Computed values

Calculations on a recoiling Mg atom in MgO (Fm-3m) (bonded to 6 O, 184-atom cell at 0 K, kicked about 3° off [100], 3° from pointing at a bonded neighbour, on a line that passes 0.1 Å from the O atom 2.1 Å ahead) with r2SCAN molecular dynamics yield a max. PKA displacement (E$_{PKA}$ = 11.9 eV) of 0.93 angstrom, a max. PKA displacement (E$_{PKA}$ = 20.6 eV) of 1.09 angstrom, a max. PKA displacement (E$_{PKA}$ = 29.7 eV) of 1.22 angstrom, a max. PKA displacement (E$_{PKA}$ = 42.8 eV) of 1.38 angstrom, a max. PKA displacement (E$_{PKA}$ = 51.4 eV) of 1.47 angstrom and a max. PKA displacement (E$_{PKA}$ = 61.6 eV) of 1.57 angstrom.
Calculations on a lattice N atom given an initial recoil energy in trisilicon tetranitride (beta-Si$_3$N$_4$ lattice, 182 atoms, 0 K, site with 3 Si nearest neighbours and on no triad axis, knock-on direction ca. 3° off [11$\bar{2}$0], at 60° to an outgoing bond vector, extrapolating to pass 1.4 Å from an N site after 2.5 Å) with r2SCAN molecular dynamics yield a max. PKA displacement (E$_{PKA}$ = 11.9 eV) of 1.56 angstrom, a max. PKA displacement (E$_{PKA}$ = 14.3 eV) of 1.78 angstrom, a max. PKA displacement (E$_{PKA}$ = 17.2 eV) of 2.57 angstrom, a max. PKA displacement (E$_{PKA}$ = 20.6 eV) of 3.31 angstrom, a max. PKA displacement (E$_{PKA}$ = 22.6 eV) of 3.72 angstrom and a max. PKA displacement (E$_{PKA}$ = 24.8 eV) of 5.13 angstrom.
With r2SCAN molecular dynamics, we obtain for a recoiling Mo atom in MoS2 (2H polytype, bonded to 6 S, 150-atom cell at 0 K, at r2SCAN+rVV10's lattice, kicked about 3° off the line of one of its bonds, towards that neighbour, 3° from pointing at a bonded neighbour, 130° from the c axis, on a line that passes 0.1 Å from the S atom 2.4 Å ahead) a max. PKA displacement (E$_{PKA}$ = 6.91 eV) of 0.77 angstrom, a max. PKA displacement (E$_{PKA}$ = 9.95 eV) of 0.95 angstrom, a max. PKA displacement (E$_{PKA}$ = 11.9 eV) of 1.08 angstrom, a max. PKA displacement (E$_{PKA}$ = 14.3 eV) of 1.35 angstrom, a max. PKA displacement (E$_{PKA}$ = 15.7 eV) of 2.04 angstrom and a max. PKA displacement (E$_{PKA}$ = 17.2 eV) of 2.46 angstrom.
With r2SCAN molecular dynamics, we obtain for a lattice As atom given an initial recoil energy in gallium monoarsenide (F$\bar{4}$3m) (primary knock-on atom with 4 bonds to gallium, 0 K simulation cell of 144 atoms, launched roughly 3° off [100] and 52° from head-on toward a bonded neighbor, launch line passing 1.9 Å from the gallium atom 4.3 Å ahead) a max. PKA displacement (E$_{PKA}$ = 6.91 eV) of 1.57 angstrom, a max. PKA displacement (E$_{PKA}$ = 9.95 eV) of 2.60 angstrom, a max. PKA displacement (E$_{PKA}$ = 11.9 eV) of 3.12 angstrom, a max. PKA displacement (E$_{PKA}$ = 13.1 eV) of 5.23 angstrom and a max. PKA displacement (E$_{PKA}$ = 14.3 eV) of 5.39 angstrom.
Calculations on a recoiling O atom in HfO2 (monoclinic baddeleyite structure, axes a < b < c, β = 99°, bonded to 3 Hf, 192-atom cell at 0 K, kicked about 3° off the line of one of its bonds, away from that neighbour, 33° from pointing at a bonded neighbour, 112° from the c axis, on a line that passes 1.0 Å from the O atom 2.3 Å ahead) with r2SCAN molecular dynamics yield a max. PKA displacement (E$_{PKA}$ = 11.9 eV) of 1.13 angstrom, a max. PKA displacement (E$_{PKA}$ = 17.2 eV) of 1.23 angstrom, a max. PKA displacement (E$_{PKA}$ = 24.8 eV) of 2.04 angstrom, a max. PKA displacement (E$_{PKA}$ = 27.1 eV) of 2.63 angstrom and a max. PKA displacement (E$_{PKA}$ = 29.7 eV) of 4.16 angstrom.
Calculations on a lattice Si atom given an initial recoil energy in carborundum (P6$_3$mc) (primary knock-on atom with 4 bonds to C on one of the crystallographically distinct 4H sites, supercell of 192 atoms at 0 K, launched in the [0.83 -1 0.17 -0.06] direction, 51° from head-on to a bonded atom, along a line missing the carbon atom 3.6 Å ahead by 0.6 Å) with r2SCAN molecular dynamics yield a max. PKA displacement (E$_{PKA}$ = 11.9 eV) of 1.51 angstrom, a max. PKA displacement (E$_{PKA}$ = 14.3 eV) of 1.69 angstrom, a max. PKA displacement (E$_{PKA}$ = 17.2 eV) of 1.86 angstrom, a max. PKA displacement (E$_{PKA}$ = 20.6 eV) of 2.01 angstrom, a max. PKA displacement (E$_{PKA}$ = 24.8 eV) of 2.15 angstrom and a max. PKA displacement (E$_{PKA}$ = 29.7 eV) of 2.29 angstrom.
With r2SCAN molecular dynamics, we obtain for a lattice O atom given an initial recoil energy in silicon(IV) oxide (alpha-quartz phase, 2 bonds to silicon, simulation cell of 180 atoms at 0 K, initial velocity roughly 3° from [000$\bar{1}$] and 45° from head-on to a bonded neighbour, Si atom 1.1 Å forward along that line and 1.2 Å off it) a max. PKA displacement (E$_{PKA}$ = 11.9 eV) of 1.80 angstrom, a max. PKA displacement (E$_{PKA}$ = 14.3 eV) of 2.07 angstrom, a max. PKA displacement (E$_{PKA}$ = 17.2 eV) of 2.51 angstrom, a max. PKA displacement (E$_{PKA}$ = 18.8 eV) of 2.95 angstrom and a max. PKA displacement (E$_{PKA}$ = 20.6 eV) of 3.50 angstrom.
Calculations on a lattice Si atom given an initial recoil energy in elemental silicon (Fd$\bar{3}$m) (144-atom simulation box at 0 K, 4 bonded Si neighbours, knock-on along [-1 0.19 0] at 47° to the direction towards one of them, Si atom 4.3 Å forward along the recoil axis and 1.5 Å off it) with r2SCAN molecular dynamics yield a max. PKA displacement (E$_{PKA}$ = 6.91 eV) of 1.46 angstrom, a max. PKA displacement (E$_{PKA}$ = 9.95 eV) of 2.40 angstrom, a max. PKA displacement (E$_{PKA}$ = 11.9 eV) of 2.80 angstrom, a max. PKA displacement (E$_{PKA}$ = 14.3 eV) of 3.19 angstrom, a max. PKA displacement (E$_{PKA}$ = 17.2 eV) of 3.53 angstrom and a max. PKA displacement (E$_{PKA}$ = 20.6 eV) of 3.77 angstrom.